Computed values

Q: What does r2SCAN meta-GGA give for Ag segregated at the Σ5 (210)[001] symmetric tilt grain boundary in fcc Ir (substitutional at the most compressed Ir site, one solute per 0.83 nm²) (remark: this method missed its lab check)?
A: The solute segregation energy, referenced to a substitutional site in bulk Ir (negative values favour segregation) is -0.17 eV.